Formula, Symmetry, Case, Method, Result
Mg-Hf-Pb compound Mg2HfPb, P4/mmm, -, WC, density of states within about 0.2 eV of the Fermi level 0.463 states/eV per atom; mean Fermi velocity 5.936 10⁵ m/s
titanium tungsten selenide TiWSe4, P2/m, -, r2SCAN+rVV10, density of states within about 0.2 eV of the Fermi level 0.527 states/eV per atom; shear modulus (Hill average) 29.29 GPa; Young's modulus (Hill average) 71.53 GPa; Poisson's ratio (Hill average) 0.221
Sr-Ca-Mg-Ag compound SrCaMg2Ag4, Pmm2, "+2.4% biaxial strain in (010), no Poisson relaxation", r²SCAN, "density of states within about 0.2 eV of the Fermi level 0.451 states/eV per atom; energy relative to the unstrained cell 6.972 meV/atom; mean in-plane stress, positive in tension 1.876 GPa"
CuSbTe2, Cmmm, -, AM05, density of states within about 0.2 eV of the Fermi level 0.487 states/eV per atom
Au4B, R-3m, -, optB88-vdW, density of states within about 0.2 eV of the Fermi level 0.338 states/eV per atom
hafnium titanium silicide HfTiSi4, F222, "+2.4% biaxial strain in (001), no Poisson relaxation", r²SCAN, "density of states within about 0.2 eV of the Fermi level 0.337 states/eV per atom; mean in-plane stress, positive in tension 7.018 GPa"
Sc-Ru-Ni compound Sc2RuNi, P4/mmm, -, GGA-PBEsol, density of states within about 0.2 eV of the Fermi level 0.363 states/eV per atom; mean Fermi velocity 4.248 10⁵ m/s; shear modulus (Hill average) 64.92 GPa; Young's modulus (Hill average) 168.2 GPa; elastic constant C11 252.4 GPa; elastic constant C12 81.75 GPa
Pb3Ge2Sn, I-4m2, -, r²SCAN, density of states within about 0.2 eV of the Fermi level 0.223 states/eV per atom; shear modulus (Hill average) 16.40 GPa; Young's modulus (Hill average) 43.33 GPa; elastic constant C11 62.94 GPa; elastic constant C12 26.11 GPa; elastic constant C13 32.59 GPa